First-principles data

Compound	System	Theory	Result
Si(110), with one H on each top Si atom	reaction Si-H* + SiMe3(NMe2) → Si-SiMe3* + HNMe2 (ligand exchange on a hydrogen-ended surface), in-plane supercell area 1.25 nm²	r2SCAN+rVV10	zero-point correction to the activation barrier (from the adsorbed state) 0.10 eV; zero-point correction to the transition-state energy (relative to the separated reactants) 0.10 eV; zero-point correction to the adsorption energy before reaction 0.00 eV; zero-point correction to the reaction energy (from the separated reactants to the separated products) 0.11 eV
hydroxylated (101) face of α-cristobalite (SiO₂) bearing 4.9 Q³ silanols per nm²	etch step (*O)3Si(OCH3) + HF(g) → (*O)3SiF + CH3OH(g) (HF replacing OCH3), A_cell = 1.63 nm²	r2SCAN+rVV10	zero-point correction to the activation barrier (from the adsorbed state) 0.01 eV; zero-point correction to the transition-state energy (relative to the separated reactants) 0.10 eV; zero-point correction to the adsorption energy before reaction 0.09 eV; zero-point correction to the reaction energy (from the separated reactants to the separated products) 0.06 eV
clean Si(001)-(2×1) surface	reaction H2O(g) → OH* + H* (dissociative adsorption; OH goes to the Si atom and H to the Ge atom) at the two atoms of one dimer (bare Si and bare Ge), in-plane supercell area 2.36 nm²	r2SCAN+rVV10	zero-point correction to the activation barrier (from the adsorbed state) -0.16 eV; zero-point correction to the transition-state energy (relative to the separated reactants) -0.05 eV; zero-point correction to the adsorption energy before reaction 0.11 eV; zero-point correction to the reaction energy (from the separated reactants to the product) 0.01 eV